Crystal, System, Functional, Remark, Nuclear quadrupole coupling constant C_Q of ¹⁷O [MHz]
a-InGaZnO4 obtained at a quenching rate of 270 K ps⁻¹, "O atom (bonded to 2 Ga and 1 Zn; 3.11 Å from the defect) at an O vacancy holding one H (charge +1; as H on metal; the missing O was bonded to 2 In and 2 Zn; nearest metals Zn at 1.8 Å, Zn at 1.8 Å, In at 2.6 Å, In at 2.7 Å and Ga at 2.8 Å)", HSE06 on r²SCAN geometries, such values missed their lab check; a learned potential made the glass, 4.61